First-principles data

formula; symmetry; system; functional; result
Bi4Si3O12; I-43d; -; r2SCAN; formation energy -2.18 eV/atom
Y6Au5Sn; Cmmm; neutral Sn-on-Au antisite (site 2 of 3), 36-atom cell; r2SCAN; density of states within about 0.4 eV of the Fermi level 0.632 states/eV per atom
CuV2F12; P-1; sheet, 2 layers; rVV10; largest spin moment on one atom 0.729 μB
CuZrSc₄; P4/mmm; neutral scandium-on-copper antisite, supercell size: 24 atoms, reference: pure elements; r2SCAN; formation energy 1.79 eV
L12 FePd3; Pm-3m; Sc substituting for Pd, 1 in 24; optPBE-vdW; "density of states within about 0.4 eV of the Fermi level 0.989 states/eV per atom; spin polarisation near the Fermi level -57.46 %; net spin moment of the cell 30.69 μB; largest spin moment on one atom 3.148 μB"
Ga₂MgSiAs₄; I-42m; (100)-oriented surface, 8.7 Å thick; r2SCAN; surface energy 1.30 J/m2
half-Heusler NiMgSb; -; indium-for-magnesium substitution, on 1 of 8 sublattice sites; r2SCAN; density of states within about 0.4 eV of the Fermi level 0.431 states/eV per atom
CoSiGe; F-43m; -; PBEsol; volume 13.5 Å³/atom